Computed values

Q: What does SevenNet-0 (machine-learned potential) give for Ba2TiNbS6 (P-3m1, trigonal)?
A: The volume per atom is 24 A^3/atom.

Q: What does EAM (force field) give for PdAuAg6 (P4/mmm, tetragonal)?
A: The softest optical mode frequency at q = 0 (negative if unstable) is 74.17 cm⁻¹.

Task: estimate the PBE result for IrPt3Si4 (Pm).
Answer: mean density of states in a window of roughly ±0.2 eV centred on EF 0.242 states/eV per atom

Q: What does PBEsol give for BaSrFeBiO6 (F-43m) (+0.5% uniaxial strain along [110]) (remark: not the ground state)?
A: The total magnetic moment per atom is 0.3 μB per atom.